First-principles data

[r²SCAN+rVV10] WF3 (space group C2/m), +2.4% biaxial strain in the (001) plane: volume = 12.0 Å³/atom
[SOGGA] BaCuAl6 (space group P4/mmm): volume = 19.8 Å³/atom